B substituting for Si at the Σ9 (221)[1-10] symmetric tilt grain boundary in diamond-cubic Si, charge 0, one solute atom per 1.33 nm² / DD-PBE0 (remark: not checked against measurements; its zero is rough, as the thin grains aren't like the bulk; a carrier is delocalized, so it depends on the cell's size; its electronic state is unsure) / E_seg at the most favorable segregation site, relative to a substitutional site in bulk Si (negative if bound) -0.19 eV